DFT-PBEsol gives Hf3Cr2C4N (R3m) (remark: doubtful) a density of states N(E) averaged over approximately E_F ± 0.2 eV of 0.338 states/eV per atom, a spin polarization P close to the Fermi level of -37.34 % and a highest spin moment of any atom of 1.661 μB. DFT (r2SCAN) gives RuFeIr4 (Pmmm) a density of states N(E) averaged over approximately E_F ± 0.2 eV of 0.907 states/eV per atom, a spin polarization P close to the Fermi level of -3.12 % and a highest spin moment of any atom of 2.935 μB. DFT (r2SCAN) predicts that MgPd4Au4 (I4/mmm) has a density of states N(E) averaged over approximately E_F ± 0.2 eV of 0.381 states/eV per atom. DFT (LDA) gives Cu3Au-type Ni3In (shear strain of +1.8% between the [110] and [001] directions) a density of states N(E) averaged over approximately E_F ± 0.2 eV of 1.076 states/eV per atom, a mean Fermi velocity ⟨v_F⟩ of 2.283 10⁵ m/s, a spin polarization P close to the Fermi level of -41.48 %, a highest spin moment of any atom of 0.208 μB, a strain energy of 1.376 meV/atom and a σ_shear of 1.999 GPa. DFT (r2SCAN) predicts that Mo4W5 (P-3m1) has a density of states N(E) averaged over approximately E_F ± 0.2 eV of 0.481 states/eV per atom, a G_VRH of 146.0 GPa, a Hill Young's modulus E_H of 376.8 GPa, an elastic tensor component C11 of 485.9 GPa, an elastic tensor component C12 of 196.1 GPa and an elastic tensor component C13 of 210.9 GPa. DFT (r2SCAN) predicts that Ta3In2 (R-3m) (at 2 GPa) has a density of states N(E) averaged over approximately E_F ± 0.2 eV of 0.561 states/eV per atom. PBEsol+SOC predicts that Pt5Cu (P-6m2) has a density of states N(E) averaged over approximately E_F ± 0.2 eV of 1.226 states/eV per atom. MS2 predicts that cubic Laves phase NbCo2 (-3.6% uniaxial deformation along [111]) (remark: doubtful: the average over energy may be far from the value at the Fermi level itself, and can even change the other way) has a density of states N(E) averaged over approximately E_F ± 0.2 eV of 1.388 states/eV per atom. N12 gives ScPo (P6_3/mmc) a density of states N(E) averaged over approximately E_F ± 0.2 eV of 1.018 states/eV per atom. rSCAN gives CoNiCu (P3m1) (at 12 GPa) a density of states N(E) averaged over approximately E_F ± 0.2 eV of 0.905 states/eV per atom, a mean Fermi velocity ⟨v_F⟩ of 3.553 10⁵ m/s, a spin polarization P close to the Fermi level of -69.27 % and a highest spin moment of any atom of 1.897 μB. DFT (r2SCAN) gives YV2Co2 (I4/mmm) a density of states N(E) averaged over approximately E_F ± 0.2 eV of 0.685 states/eV per atom. LDA (VWN) predicts that IrB2 (Pmmn) (at 5 GPa) has a density of states N(E) averaged over approximately E_F ± 0.2 eV of 0.268 states/eV per atom. DFT-PBEsol gives Lu2Cr2C3 (C2/m) (remark: doubtful: the average over energy may be far from the value at the Fermi level itself, and can even change the other way) a density of states N(E) averaged over approximately E_F ± 0.2 eV of 0.579 states/eV per atom. DFT (r2SCAN) gives MnFe3Co2Ni2 (Amm2) (at 10 GPa) a density of states N(E) averaged over approximately E_F ± 0.2 eV of 0.820 states/eV per atom, a spin polarization P close to the Fermi level of -57.69 % and a highest spin moment of any atom of 3.101 μB. DFT-PBEsol predicts that Ni3AuIn2 (P6/mmm) (-2.4% biaxial strain in the (0001) plane, other dimensions held) has a density of states N(E) averaged over approximately E_F ± 0.2 eV of 0.778 states/eV per atom, a strain energy of 21.66 meV/atom and a mean biaxial stress (tension positive) of -9.214 GPa. DFT-PBEsol predicts that CrV2CN2 (I4/mmm) (remark: not the ground state) has a density of states N(E) averaged over approximately E_F ± 0.2 eV of 0.810 states/eV per atom, a spin polarization P close to the Fermi level of 10.93 %, a G_VRH of 158.0 GPa, a Hill Young's modulus E_H of 398.4 GPa, an elastic tensor component C11 of 496.4 GPa and an elastic tensor component C12 of 248.4 GPa. DFT-PBEsol predicts that H2V2O5 (C2/m) (+2.4% biaxial strain in the (001) plane, other dimensions held) has a density of states N(E) averaged over approximately E_F ± 0.2 eV of 0.340 states/eV per atom, a spin polarization P close to the Fermi level of 99.64 %, a highest spin moment of any atom of 1.011 μB, a strain energy of 9.620 meV/atom and a mean biaxial stress (tension positive) of 7.356 GPa. rMS-RPBEl gives ordered Sn2.5Si1.5Pb (Imm2) a density of states N(E) averaged over approximately E_F ± 0.2 eV of 0.163 states/eV per atom. DFT (r2SCAN) predicts that Ti3VRu2Si4 (Amm2) (+1.5% uniaxial deformation along [010]) has a density of states N(E) averaged over approximately E_F ± 0.2 eV of 0.563 states/eV per atom, a spin polarization P close to the Fermi level of -8.66 %, a highest spin moment of any atom of 1.354 μB, a strain energy of 3.148 meV/atom and a uniaxial tensile stress (negative in compression) of 4.597 GPa. vdW-DF-cx gives SrTiH4 (R-3m) a density of states N(E) averaged over approximately E_F ± 0.2 eV of 0.359 states/eV per atom, a G_VRH of 36.56 GPa, a Hill Young's modulus E_H of 94.15 GPa, an elastic tensor component C11 of 107.0 GPa, an elastic tensor component C12 of 53.06 GPa and an elastic tensor component C13 of 44.44 GPa. MS-B86bl predicts that Cu3Pb (I4/mmm) has a density of states N(E) averaged over approximately E_F ± 0.2 eV of 0.281 states/eV per atom and a mean Fermi velocity ⟨v_F⟩ of 8.960 10⁵ m/s. HSE06+D3(BJ) predicts that 1T-Nb2CS2 (at 1.5 GPa) has a density of states N(E) averaged over approximately E_F ± 0.2 eV of 0.229 states/eV per atom. DFT (r2SCAN) predicts that Ta5Cr2 (R-3m) has a density of states N(E) averaged over approximately E_F ± 0.2 eV of 1.010 states/eV per atom. hybrid DFT (HSE06) predicts that Sn3Zn2Te5 (R-3m) has a density of states N(E) averaged over approximately E_F ± 0.2 eV of 0.105 states/eV per atom. LDA+SOC gives HfTiMoPd (P4mm) (biaxial ε_∥ = +1.2%, (001) plane) a density of states N(E) averaged over approximately E_F ± 0.2 eV of 0.698 states/eV per atom and a mean Fermi velocity ⟨v_F⟩ of 3.469 10⁵ m/s. DFT (r2SCAN) predicts that Ru2CuAl (P2/m) has a density of states N(E) averaged over approximately E_F ± 0.2 eV of 0.917 states/eV per atom. DFT-PBEsol predicts that V2MoSi2 (P4/mbm) has a density of states N(E) averaged over approximately E_F ± 0.2 eV of 0.881 states/eV per atom, a G_VRH of 118.3 GPa, a Hill Young's modulus E_H of 299.5 GPa, an elastic tensor component C11 of 388.0 GPa, an elastic tensor component C12 of 164.7 GPa and an elastic tensor component C13 of 141.8 GPa. DFT-PBEsol gives Cd4Bi2O (I4/mmm) (fixed Ca4Bi2O cell) a density of states N(E) averaged over approximately E_F ± 0.2 eV of 0.424 states/eV per atom. rev-vdW-DF2 predicts that Mn2Fe5Ni3 (P2/m) (remark: doubtful) has a density of states N(E) averaged over approximately E_F ± 0.2 eV of 1.021 states/eV per atom, a spin polarization P close to the Fermi level of -6.25 % and a highest spin moment of any atom of 2.415 μB. LDA (VWN) predicts that Mn7Fe (Fm-3m) has a density of states N(E) averaged over approximately E_F ± 0.2 eV of 1.449 states/eV per atom. hybrid DFT (HSE06) predicts that Ru7Rh2Ni (P3m1) has a density of states N(E) averaged over approximately E_F ± 0.2 eV of 0.705 states/eV per atom. DFT-PBEsol gives Mn2N (Pnnm) (biaxial ε_∥ = -1%, (001) plane) a density of states N(E) averaged over approximately E_F ± 0.2 eV of 0.813 states/eV per atom, a spin polarization P close to the Fermi level of 6.26 %, a highest spin moment of any atom of 1.572 μB, a strain energy of 2.383 meV/atom and a mean biaxial stress (tension positive) of -3.931 GPa. Experimentally, unstrained Mn2N (orthorhombic, Pbcn) has an ordered moment of 1.6 μB (for Mn, 120 K).